{"compound": "MoMg2B6", "space_group": "No. 191", "method": "DFT-PBEsol", "E_form [eV/atom]": -0.25}
{"compound": "Al3Co3Ni2", "space_group": "No. 99", "method": "MACE-MPA-0 (machine-learned potential)", "E_form [eV/atom]": -0.22}
{"compound": "alpha-Ga4GeO8", "method": "PBE+D3(BJ)", "E_form [eV/atom]": -1.85}
{"compound": "NaO3Cl", "space_group": "P21/m", "method": "PBEsol+D3", "E_form [eV/atom]": -0.94, "expt.": "NaO3Cl (cubic, P213): formation enthalpy = -365.8 kJ/mol"}
{"compound": "Ti2HfPb3O9", "space_group": "No. 123", "method": "DFT-r2SCAN", "E_form [eV/atom]": -2.66}
{"compound": "BiSbSe3", "space_group": "Cm", "method": "DFT (LDA)", "remark": "doubtful: it includes the strain energy of another functional's geometry", "E_form [eV/atom]": -0.29}
{"compound": "Al5NiCo4", "space_group": "No. 83", "method": "DFT-PBEsol", "remark": "doubtful", "E_form [eV/atom]": -0.63}
{"compound": "PbSi2C3", "space_group": "No. 156", "method": "DFT-PBE", "E_form [eV/atom]": 0.53}
{"compound": "ordered Ba0.75Ca0.25Br2", "space_group": "No. 221", "method": "DFT-r2SCAN", "E_form [eV/atom]": -2.57}
{"compound": "RuIr3Si8", "space_group": "C2/m", "method": "DFT-r2SCAN", "remark": "doubtful: it includes the strain energy of another functional's geometry", "E_form [eV/atom]": -0.45}
{"compound": "Mn2PbBaO6", "space_group": "No. 187", "method": "DFT-r2SCAN", "remark": "doubtful: it includes the strain energy of another functional's geometry", "E_form [eV/atom]": -2.13}
{"compound": "barium zirconium sulfide", "space_group": "No. 194", "method": "DFT-PBE", "E_form [eV/atom]": -1.79}
{"compound": "L12 Ni3Mn", "space_group": "Pm-3m", "method": "AM05", "E_form [eV/atom]": -0.08}
{"compound": "Zn11FeHf3Tb", "space_group": "No. 99", "method": "DFT-PBE", "E_form [eV/atom]": -0.12}
{"compound": "CuMgF4", "space_group": "No. 65", "method": "DFT-PBE", "remark": "doubtful: it includes the strain energy of another functional's geometry", "E_form [eV/atom]": -2.47}
{"compound": "Nd2Fe3Si2", "space_group": "P21/c", "method": "DFT-PBE", "E_form [eV/atom]": -0.34}
{"compound": "MoCoTa", "space_group": "No. 156", "method": "SCAN", "remark": "doubtful: it includes the strain energy of another functional's geometry", "E_form [eV/atom]": 0.13}
{"compound": "Mg2GeO2Te2", "space_group": "No. 8", "method": "DFT-r2SCAN", "remark": "doubtful: it includes the strain energy of another functional's geometry", "E_form [eV/atom]": -1.37}
{"compound": "NbW3Si8", "space_group": "No. 10", "method": "DFT (LDA)", "remark": "doubtful: it includes the strain energy of another functional's geometry", "E_form [eV/atom]": -0.49}
{"compound": "TaBiBa2O6", "space_group": "No. 25", "method": "DFT-PBE", "E_form [eV/atom]": -2.47}
{"compound": "Al6ZnSiN8", "space_group": "No. 6", "method": "PET-OMat-S (machine-learned potential)", "E_form [eV/atom]": -1.29}
{"compound": "Hf3Si3P8", "space_group": "No. 44", "method": "PW91", "remark": "doubtful: it includes the strain energy of another functional's geometry", "E_form [eV/atom]": -0.33}
{"compound": "lithium indium telluride", "space_group": "No. 156", "method": "DFT-r2SCAN", "E_form [eV/atom]": -0.71}
{"compound": "SrCo3Ni2Sn", "space_group": "P63/mmc", "method": "DFT-PBE", "E_form [eV/atom]": 0.00}
{"compound": "CoNi2RhAl4", "space_group": "Imma", "method": "DFT-PBEsol", "E_form [eV/atom]": -0.74}
{"compound": "ordered RuGe0.25Si0.75", "space_group": "No. 146", "method": "PET-OMAD-S+D3(BJ) (machine-learned potential)", "E_form [eV/atom]": -0.68}
{"compound": "Fe6LiP4", "space_group": "No. 187", "method": "SevenNet-0 (machine-learned potential)", "E_form [eV/atom]": -0.59}
{"compound": "Zr2HfBa3O9", "space_group": "No. 65", "method": "DFT-PBE", "E_form [eV/atom]": -3.32}
{"compound": "InB7N7P", "space_group": "Imm2", "method": "DFT (LDA)", "E_form [eV/atom]": -0.13}
{"compound": "MoSnSe4", "space_group": "No. 156", "method": "vdW-DF", "E_form [eV/atom]": -0.26}
{"compound": "SnAgSc2N4", "space_group": "No. 187", "method": "SCAN", "remark": "doubtful: it includes the strain energy of another functional's geometry", "E_form [eV/atom]": -0.67}
{"compound": "Ni3Co2Mn", "space_group": "No. 12", "method": "MACE-MPA-0 (machine-learned potential)", "E_form [eV/atom]": -0.02}